Simulation summary

Crystal  Case  Functional  Remark  Result
aqueous cleavage of the Hf-O bond of Hf(OH)3-OZr(OH)3 (a cluster model of doped or mixed HfO2) by F⁻  1 M etchant, 3 more waters treated explicitly, bond from the metal to the incoming group forms first  r2SCAN-D4/SMD//B3LYP-D4  this method missed its lab check; the metal has fewer neighbors than in many solids, so may react far more easily than its film; the metal may hold too few waters; ωB97M-V's barriers on metals are below measured ones; forms with a further bridge, which can be much lower, were left out  Gibbs free energy of activation ΔG‡ at 25 °C for the greatest climb from the reactants or any previously reached minimum 56.9 kJ mol⁻¹; log10 of the per-bond transition state theory rate in s⁻¹ at 25 °C in 1 M etchant 2.8
gas-phase reaction LuEt3 → LuHEt2 + C2H4  -  transition-state theory on CCSD(T)//PBE0-D3(BJ)  not checked against measurements; the saddle lies below the separated products  decadic logarithm of k∞ in s⁻¹ at a temperature of 200 °C 4.0; decadic logarithm of k∞ in s⁻¹ at a temperature of 300 °C 5.6; decadic logarithm of k∞ in s⁻¹ at a temperature of 400 °C 6.7
α-cristobalite SiO2(101) with 4.9 single silanols per nm²  Si atom (in C2H9N2Si; bonded to N and 2 C, and to O of the surface) of the adsorbed product of the step O-SiMe2(NMe2)* + N2H4 → O-SiMe2(NHNH2)* + HNMe2 (earlier: SiMe2(NMe2)2 binds at O-H and loses NMe2 as HNMe2), coverage 0.61 per nm²  PBEsol ΔSCF on r2SCAN+rVV10 geometries  its lab check passed, but had no case like this; the product may have lower forms  Si 2p3/2 binding energy (referenced to the vacuum level of the adsorbate-free surface, calibrated to one measured line) 106.86 eV; Si 2p3/2 relative binding energy (substrate line set to zero) -1.54 eV
GaN (gallium mononitride)  Si in an interstitial position (Si_i), q = +4, defect density 1×10²⁰ cm⁻³, without phonon-carrier scattering, orientational average  r2SCAN + T-matrix and Boltzmann transport  this method missed its lab check on dopants that give free carriers; the defect's scattering is probably a little low  lattice thermal conductivity reduction at 300 K 67 %; added lattice thermal resistivity Δ(1/κ_L) at 300 K 8.5 m K/kW